DFT-r2SCAN run on hafnium diboride (P6/mmm, #191), AlB2-type, (0001)[1-100] shear, other stress components relaxed (remark: not checked against measurements; in r2SCAN an instability sets in before the peak) finished: engineering shear strain at the peak stress = 28 %
DFT-r2SCAN run on Ni2Si (Pnma), Co2Si-type structure, axes b < a < c, in shear on (101) along [010], other stresses relaxed (remark: not checked against measurements) finished: engineering shear strain at the peak stress = 17.5 %
DFT-PBEsol run on cadmium(II) selenide (P63mc, #186), wurtzite, (10-10)[-12-10] shear, all other stress components relaxed (remark: not checked against measurements) finished: engineering shear strain at the peak stress = 28 %
DFT-PBEsol run on zinc telluride (F-43m, #216), under (111)[1-10] shear, all other stress components relaxed (remark: not checked against measurements; another distortion may set in much earlier) finished: engineering shear strain at the peak stress = 35 %
RPBE run on MgF2 (P42/mnm), rutile-type structure, in shear on (001) along [010], other stresses relaxed (remark: not checked against measurements) finished: engineering shear strain at the peak stress = 29.8 %
RPBE run on AuSn (P63/mmc, #194), NiAs-type, (10-10)[-12-10] shear, other stress components relaxed (remark: not checked against measurements; the structure may change to another form before the highest stress; in r2SCAN an instability sets in before the peak) finished: engineering shear strain at the peak stress = 32.6 %
RPBE run on beryllium monoxide (P63mc, #186), wurtzite, (0001)[2-1-10] shear, all other stress components relaxed (remark: not checked against measurements) finished: engineering shear strain at the peak stress = 31.5 %
RPBE run on iridium monosilicide (Pnma, #62), MnP-type phase, lattice parameters b < a < c, shear deformation in the (100)[010] system with relaxation of the other stresses (remark: not checked against measurements) finished: engineering shear strain at the peak stress = 17.5 %
DFT-PBEsol run on GaSb (F-43m), in shear on (001) along [100], other stresses relaxed (remark: not checked against measurements) finished: engineering shear strain at the peak stress = 22.6 %
DFT-PBEsol run on aluminium arsenide (F-43m, #216), under (001)[100] shear, all other stress components relaxed (remark: not checked against measurements) finished: engineering shear strain at the peak stress = 28 %
DFT-PBEsol run on carborundum (P63mc, #186), 6H polytype, pure shear stress on the (10-10) plane in the [-12-10] direction (remark: not checked against measurements) finished: engineering shear strain at the peak stress = 28 %
DFT-r2SCAN run on molybdenum monophosphide (P-6m2, #187), WC-type, (0001)[2-1-10] shear, other stress components relaxed (remark: not checked against measurements; in r2SCAN an instability sets in before the peak) finished: engineering shear strain at the peak stress = 28 %